Calculations on H2* + I* → HI* + H* on the Mo/Si-terminated (110) surface of tetragonal MoSi2 with r2SCAN+rVV10//rev-vdW-DF2 (remark: the same calculation in rev-vdW-DF2 missed its lab check) yield an activation barrier from the separately adsorbed reactants of 1.44 eV.